With DFT-LDA, we obtain for a 2D sheet of HgGaTeI (remark: doubtful) an electron affinity of 4.27 eV.

With HSE06 hybrid DFT, we obtain for PbCd2Se3(010) in C2/c (12.3 Å thin film) an electron affinity of 3.81 eV.

With HSEsol, we obtain for a 2D sheet of P (elemental phosphorus) in P-3m1 (N = 3 layers) an electron affinity of 4.47 eV.

With HSE03, we obtain for SnZnO2(010) in Pm (8.5 Å thin film) an electron affinity of 2.99 eV.